HSE predicts that Cr3 Mn1 W2 [No. 38] has a theoretical band gap of 0.00 eV.

r2SCAN+SOC gives Au2SiSe3 [Imm2] a density of states within about 0.2 eV of the Fermi level of 0.235 states/eV per atom.

GGA-PBEsol gives Ca1 Cl4 Na2 [No. 12] a formation energy of -2.09 eV per atom.

LDA gives Si2 Ta2 V1 [No. 127] a density of states within about 0.2 eV of the Fermi level of 0.711 states/eV per atom.

r2SCAN+D3(BJ) gives ordered Ti$_{0.25}$Zr$_{0.75}$S$_{0.25}$Se$_{1.75}$ [No. 156] a formation energy of -1.53 eV per atom.

r²SCAN gives Al1 Co2 Ni1 Pt1 Si1 [No. 24] a lowest optical phonon at the zone centre (negative if imaginary) of 94.48 cm⁻¹.

HSE predicts that CaLaSe2 [P4/mmm] has a density of states within about 0.2 eV of the Fermi level of 0.265 states/eV per atom and a mean Fermi velocity of 8.582 10⁵ m/s.

HSE gives Pd5 Ta1 [No. 65] (remark: without LO-TO splitting) a highest zone-center phonon of 217 cm⁻¹.

GGA-PBEsol gives Pd1 Pt1 Si2 Zr2 [No. 187] a density of 8.992 g/cm³, a mean distance to the nearest neighbour of 2.584 Å, a lattice constant a of 4.182 Å, a lattice constant c of 6.584 Å and a mean distance from the Si site to its 3 nearest neighbours of 2.415 Å.

GGA-PBEsol predicts that Ga7 N1 P6 [No. 119] (remark: without LO-TO splitting) has a highest zone-center phonon of 453 cm⁻¹.

PET-OMat-S+D3(BJ) (machine-learned potential) predicts that Cs2InGaSe4 [C2] has a formation energy of -0.94 eV per atom.

HSE gives Ag1 B2 Cu1 S2 Se2 [No. 5] (biaxially strained by +1.6% in the (010) plane) a theoretical band gap of 2.60 eV.